{"formula": "O3≡Si• dangling bond near the SiO2/Si0.75Ge0.25(001) interface, with the Si0.75Ge0.25 pseudomorphically strained to Si", "case": "3.6 Å into the amorphous SiO2 from interface 2, total charge 0, reaction: Si-H + HCl → Si-Cl + H2", "xc": "r2SCAN + harmonic transition-state theory", "remark": "one path at one site in one model; only H's modes are counted; no tunnelling; not checked against measurements", "kinetic isotope effect on the forward rate, hydrogen over deuterium (at 125 °C)": 2.3, "kinetic isotope effect on the forward rate, hydrogen over deuterium (at 400 °C)": 1.9, "kinetic isotope effect on the reverse rate, hydrogen over deuterium (at 125 °C)": 2.1, "kinetic isotope effect on the reverse rate, hydrogen over deuterium (at 400 °C)": 2.1}
{"formula": "threefold-coordinated Ge atom with one dangling bond and three Ge neighbours, near the interface between GeO2 and Ge(001)", "case": "1.5 Å into the Ge from interface 2, total charge +1, reaction: Ge-H + H in a bond of the channel → bare Ge + H2", "xc": "r2SCAN + harmonic transition-state theory", "remark": "one path at one site in one model; the reactants have a lower arrangement; only H's modes are counted; no tunnelling; not checked against measurements", "kinetic isotope effect on the forward rate, hydrogen over deuterium (at 125 °C)": 2.0, "kinetic isotope effect on the forward rate, hydrogen over deuterium (at 400 °C)": 1.7}